Simulation summary

[BEEF-vdW] (110) Sr2HgAsSb surface (space group Cmc2_1), 8.8 Å film: ionization potential (IP) = 3.23 eV
[GAM] WTe2 (space group P-6m2), ultrathin sheet, 2 layers: ionization potential (IP) = 4.44 eV
[HSE06] (110) Ca2Ni3O8 surface (space group C2/m), 15.0 Å film: ionization potential (IP) = 6.45 eV
[optB86b-vdW] V2MnBr6 (space group C2/m), ultrathin sheet, 2 layers (remark: not the ground state): ionization potential (IP) = 4.73 eV